Computed values

When Ca₂AuAl₃ (space group #194) is calculated with r²SCAN, the energy width ΔE of the hyperbolic window is 0.00 eV and the average imaginary part of the interband relative permittivity (800–2500 nm) is 46. We ran r²SCAN on Y₂Ti₂Ge₂N (space group #139) and found that its average imaginary part of the interband relative permittivity (800–2500 nm) is 20. When C₁₀H₁₄MnN₄O₈ (space group #2) is calculated with r2SCAN+rVV10, the calculated bandgap is 0.88 eV. We ran r²SCAN on SrAg6O4 (space group Pnna) and found that its band gap E_g neglecting spin-orbit coupling (r2SCAN) is 1.17 eV. We ran r2SCAN+rVV10 on BaSbAs₂ (space group #12) and found that its second-order elastic constant C44 is 16.5 GPa, its second-order elastic constant C55 is 30.8 GPa, its second-order elastic constant C66 is 29.3 GPa, its second-order elastic constant C15 is 3.2 GPa, its second-order elastic constant C25 is 0.1 GPa and its second-order elastic constant C35 is 2.1 GPa. We ran r²SCAN on CaTi₂O₅ (space group #5) and found that its minimum Ti–O interatomic distance is 1.79 angstrom and its minimum Ca–O interatomic distance is 2.35 angstrom. We ran r2SCAN+U on CsMnPO4 (space group Pna21) and found that its energy separation to the next valence band of the same spin is 0.00 eV. We ran r²SCAN on Na2AuAs (space group Cmcm) and found that its second-order elastic constant C44 is 30.9 GPa, its second-order elastic constant C55 is 8.1 GPa and its second-order elastic constant C66 is 13.8 GPa. When CdC4O4·2H2O (space group P21/c) is calculated with r2SCAN+rVV10, the E_hull is 207 meV/atom, the cohesive energy (E_coh) is 4.78 eV per atom and the mass density is 2.95 g/cm^3. When Mn24Al5 (space group I-43m) is calculated with r²SCAN, the d ln μ/d ln V of the magnetic moment μ is 1.27 and the modulus of hydrostatic compression is 72.7 GPa. We ran r2SCAN+U on Co₂PaOsO₈ (space group #65) and found that its energy separation to the next valence band of the same spin is 0.48 eV. We ran r²SCAN on NiIrZn (space group #107) and found that its Fermi-level DOS including spin-orbit effects is 0.69 per eV per atom and its cohesive energy E_c including the spin-orbit interaction is 4.24 eV per atom.